Cl1 O4 Sb2 Sc1 (space group P4/mmm, tetragonal); SevenNet-l3i5 (machine-learned potential); G_Hill: 39.18 GPa; E_VRH: 102.6 GPa; elastic stiffness c11: 201.2 GPa; elastic stiffness c12: 125.5 GPa; elastic stiffness c13: 40.91 GPa; elastic stiffness c33: 94.72 GPa
barium niobium sulfide BaNbS3 (space group Pm-3m, cubic); r2SCAN meta-GGA; D_calc: 4.673 g cm⁻³; mean nearest-neighbour distance: 2.641 Å; a: 4.877 Å; average Ba-site bond length (12 nearest neighbors): 3.449 Å